Q: What does PBEsol give for a (1 0 1)-oriented tetragonal Au3BiMg2 surface (space group P4/mmm) (9.5 Å slab)?
A: The N(E) within ~0.2 eV of EF is 0.437 states/eV per atom.

Task: estimate the r2SCAN result for a slab cut parallel to the (101) plane of Co2Ni4Zr (around 11 Å in thickness, indices relative to the ordered structure's axes, outermost Ni exchanged for Pt).
Answer: N(E) within ~0.2 eV of EF 0.871 states/eV per atom, spin polarization near the Fermi level -58.77 % and largest on-site spin moment 2.001 μ_B

Q: What does r2SCAN give for a (0 1 0)-oriented orthorhombic CrRh2 surface (space group Cmcm) (20.5 Å slab)?
A: The N(E) within ~0.2 eV of EF is 1.122 states/eV per atom.

Q: What does rVV10 give for monoclinic Hf2Se4Te2Ti (space group C2/m)?
A: The N(E) within ~0.2 eV of EF is 0.297 states/eV per atom, the isotropic shear modulus μ (Hill approximation) is 19.20 GPa, the polycrystalline Young's modulus (Hill) is 47.79 GPa and the νH is 0.244.

Q: What does PBEsol give for hexagonal Co (space group P6/mmm)?
A: The N(E) within ~0.2 eV of EF is 0.730 states/eV per atom, the Fermi-surface average of vF is 3.491 10⁵ m/s, the spin polarization near the Fermi level is -53.43 %, the largest on-site spin moment is 1.641 μ_B, the magnetocrystalline anisotropy energy (positive for an easy axis) is -0.142 meV/atom and the orbital magnetic moment of the most magnetic element is 0.056 μ_B.
In experiments on Co (phase not stated), the ordered moment is 1.71 μB (for Co, spin moment, 3d plus 4s, neutron diffraction).

Task: estimate the SG4 result for a slab cut parallel to the (110) plane of CrNbRuTa (~11 Å thick).
Answer: N(E) within ~0.2 eV of EF 1.001 states/eV per atom

Task: estimate the r2SCAN result for a slab cut parallel to the (010) plane of Al2Pt3ZnZr3 (~12 Å slab cut parallel to {10-10} of the hexagonal parent structure, with Cu occupying the outermost Pt sites).
Answer: N(E) within ~0.2 eV of EF 0.673 states/eV per atom

Task: estimate the mBEEF result for a (10-10)-oriented hexagonal NbSiTi surface (space group P-62m) (5.9 Å slab).
Answer: N(E) within ~0.2 eV of EF 1.058 states/eV per atom

Task: estimate the optB88-vdW result for a (0001)-oriented hexagonal GaRhZn2 surface (space group P6_3/mmc) (4.0 Å slab) (remark: doubtful).
Answer: N(E) within ~0.2 eV of EF 0.549 states/eV per atom

Task: estimate the PBEsol result for a (10-10)-oriented hexagonal Al3IrNi2Y3 surface (space group P-62m) (18.1 Å slab).
Answer: N(E) within ~0.2 eV of EF 0.858 states/eV per atom

Task: estimate the rev-vdW-DF2 result for a (11-20)-oriented hexagonal Se2SnTa surface (space group P6_3/mmc) (5.1 Å slab).
Answer: N(E) within ~0.2 eV of EF 0.550 states/eV per atom

Task: estimate the r2SCAN result for rhombohedral AlBaCu2 (space group R-3m).
Answer: N(E) within ~0.2 eV of EF 0.479 states/eV per atom and Fermi-surface average of vF 6.078 10⁵ m/s